Formula, Space group, Functional, Result
Ti4NbW3Cu4, No. 107, r2SCAN meta-GGA, density 10.21 g/cm³; mean distance to the nearest neighbour 2.641 Å; lattice constant a 4.477 Å; lattice constant c 17.70 Å; mean distance from W to its 14 nearest neighbours 2.909 Å; mean distance from Nb to its 14 nearest neighbours 2.917 Å
RuCo2Rh3Al6, No. 25, vdW-DF2, density of states within about 0.4 eV of the Fermi level 0.294 states/eV per atom